Computed values

- Ca3YZr2N6 (C2/m), (010) surface, 5.0 Å film: r2SCAN+D3(BJ) work function 3.7 eV
- BaIr2In9 (P6/mmm), cobalt incorporated on the iridium sublattice (Co_Ir), sublattice concentration 1/4: BLYP (remark: doubtful: it includes the strain energy of another functional's geometry) substitution energy 0.8 eV